| Formula | Space group | System | expt. | Functional | Remark | Calculated band gap [eV] |
|---|---|---|---|---|---|---|
| Hf<sub>3</sub>IrAu<sub>2</sub>Al<sub>3</sub> | P-62m | - | - | DFT-r2SCAN | - | 0.0 |
| BeAg2GeTe3S | P1 | - | - | rMGGAC | - | 1.3 |
| SnC9Si2 | P-4m2 | +3.6% uniaxial strain along [110] | - | DFT-HSE06 | doubtful | 0.5 |
| TiTaCo<sub>4</sub>Ni<sub>2</sub> | Pmm2 | - | - | DFT (LDA) | - | 0.0 |
| P<sub>4</sub>SO<sub>6</sub> | P2<sub>1</sub>/c | pressure: 1 GPa | - | RS-DDH | - | 5.5 |
| CsZnBi | P4/nmm | - | - | DFT-r2SCAN | - | 0.0 |
| Sn3Pb3Se5Te | P3m1 | - | - | DFT-HSE06 | - | 0.3 |
| CoNi<sub>2</sub>Cu<sub>3</sub>Al<sub>6</sub> | Pm | - | - | DFT-HSE06 | - | 0.0 |
| Sn2Cu4SeSTe4 | Cm, monoclinic | - | - | DFT-HSE06 | - | 0.0 |
| LaYFe<sub>2</sub>CSi<sub>2</sub> | Cm | uniaxial [010] strain of +1.2% | - | HSE03 | - | 0.0 |
| La2GeBr2 | P-3m1 | - | - | HSE06+D3(BJ) | - | 0.7 |
| TiSnPtS<sub>6</sub> | Cm | - | - | DFT (LDA) | - | 0.8 |
| CsB<sub>3</sub>S<sub>5</sub> | P1 | uniaxial [100] strain of +3% | - | DD-r2SCANH | - | 4.5 |
| NbRu5RhAl5 | I-4m2 | - | - | HSEsol+SOC | - | 0.0 |
| AlBNP | C2/m | pressure: 15 GPa | - | revM06 | - | 3.3 |
| MgNiGa | I4mm | in the MgPdGa lattice | - | DFT-HSE06 | - | 0.0 |
| Cd3Mg3S2Se4 | P3m1 | - | - | r2SCAN+rVV10 | - | 1.7 |
| Ti<sub>2</sub>W<sub>2</sub>Co<sub>2</sub>NiPt | Cmmm | ε<sub>biax</sub> = -0.5% in the (001) plane | - | DFT-r2SCAN | - | 0.0 |
| HfZrSbP | P-6m2 | in the HfZrAsP lattice | - | DFT-r2SCAN | - | 0.0 |
| Sn<sub>4</sub>SSe<sub>6</sub>Te | P3m1 | - | - | OFR2 | - | 0.0 |
| Fe<sub>2</sub>MnB<sub>2</sub> | P4/mbm | - | - | DFT-PBEsol | - | 0.0 |
| graphite (C) | P6<sub>3</sub>/mmc | uniaxial [1-100] strain of +1.5% | unstrained C (graphite, P63/mmc): band gap 0.0 eV (0 K) | DFT-HSE06 | - | 0.0 |
| LaCoNiGa<sub>5</sub> | C2 | - | - | DFT-r2SCAN | - | 0.0 |
| double perovskite Ba2YSbO6 | Fm-3m | - | - | DFT-HSE06 | - | 5.8 |
| Fe<sub>4</sub>TiSi<sub>3</sub> | P4/mmm | ε<sub>biax</sub> = -1% in the (001) plane | - | v2-sregTM | doubtful: the gap is so narrow that the bands may be crossed or inverted | 0.0 |
| GdScSi | I4/mmm | ε<sub>biax</sub> = +4.5% in the (001) plane | - | DFT-r2SCAN | - | 0.0 |
| C<sub>8</sub>O<sub>4</sub>Se<sub>2</sub> | Pnnm | pressure: 0.5 GPa | - | rVV10 | - | 1.1 |
| Au<sub>5</sub>PS<sub>4</sub>Cl<sub>2</sub> | Cm | - | - | DFT-PBEsol | doubtful | 1.3 |
| C<sub>24</sub>H<sub>16</sub>S<sub>2</sub> | P2<sub>1</sub> | - | - | B3LYP | - | 3.0 |
| HfWS<sub>2</sub>Se<sub>2</sub> | P-3m1 | - | - | DFT (LDA) | - | 0.0 |
| ScVIr6 | P4/mmm | - | - | DFT-HSE06 | - | 0.0 |
| InHSe | P-1 | - | - | vdW-DF-C09 | - | 1.5 |